DFT results

Formula  Case  Functional  Remark  Dopant E<sub>seg</sub> vs. mid-film position (favorable if negative) [eV per N]
a free-standing (001) film of 6 cation layers cut from monoclinic (P21/c) HfO2  2×1 cell, bare, doped with 1 N for O and 1 F for O per 53 Å² cell, dopants in the outermost cation layer  LDA on r2SCAN+rVV10 geometries  the same calculation in r2SCAN+rVV10 missed its lab check  -0.928
vacuum-separated ZrO<sub>2</sub> (001) slab containing 6 cation planes and constructed from the non-centrosymmetric orthorhombic structure (space group Pca2_1)  polar axis c, 1×2 cell, with 2 × (OH⁻ added on the positive face and H⁺ added on the negative face), doped with 1 N for O and 1 F for O per 53 Å² cell, dopants in the outermost cation layer at the polarization's positive face  LDA on r2SCAN+rVV10 geometries  the same calculation in r2SCAN+rVV10 missed its lab check; includes a lasting rearrangement of the host  -1.367
vacuum-separated Hf<sub>0.5</sub>Zr<sub>0.5</sub>O<sub>2</sub> (100) slab containing 6 cation planes and constructed from the non-centrosymmetric orthorhombic structure (space group Pca2_1)  polar axis c, Hf and Zr in alternate planes, 1×2 cell, bare, doped with 1 N for O and 1 F for O per 51 Å² cell, dopants in the outermost cation layer at the face with the lower vacuum level before doping  PBEsol on r2SCAN+rVV10 geometries  the same calculation in r2SCAN+rVV10 missed its lab check; the doped film is only metastable; the doped film is only metastable with the dopants in the middle  -0.831
free-standing α-Al<sub>2</sub>O<sub>3</sub>(0001) thin film (corundum, R-3c, 7 cation layers)  indexed on a 4.8 × 4.8 × 13.0 Å cell, 2×2 cell, bare, doped with 2 N for O and 1 O vacancy per 78 Å² cell, dopants in the second cation layer  r2SCAN+rVV10  this method missed its lab check; includes a move of the O vacancy to the surface  -1.017